Computed values

Crystal  Case  Method  Remark  ⁷¹Ga quadrupole coupling C_Q (eQV_zz/h) [MHz]
amorphous ternary oxide containing gallium and zinc in a mole ratio of 5 to 1  Ga atom (bonded to 4 O; 3.98 Å from the defect) at an O vacancy (charge 0; the missing O was bonded to 3 Ga; nearest metals Ga at 1.5 Å, Ga at 1.6 Å, Ga at 2.1 Å, Ga at 3.6 Å and Ga at 3.7 Å)  HSE06 on r²SCAN geometries  such values missed their lab check; a learned potential made the glass  -14.4
amorphous phase of In-Ga-Zn-O with 1:4:1 cation stoichiometry  Ga atom (bonded to 5 O; 2.45 Å from the defect) at interstitial H (charge -1; as a hydroxyl; nearest metals Ga at 2.3 Å, Ga at 2.5 Å, Ga at 2.5 Å, Ga at 2.9 Å and In at 3.3 Å)  LAK on r²SCAN geometries  such values missed their lab check; a learned potential made the glass; metals trap two of the electrons, and in HSE06 such forms are almost never as stable as charge +1; includes a lasting rearrangement of the glass; the sign means little, as η is near 1  -23.6